Calculated properties

PBEsol on HSE06 geometries predicts that the point defect Reᵢ in silicon (charge -1, spin 1, about Td symmetry, nucleus: Si with 4 Si at 2.35 to 2.36 Å, 8.17 Å from the atom with the most spin, mean of 12 alike) (remark: sensitive to the k-mesh) has an atomic spin population (Voronoi partitioning) of 0.008 electrons.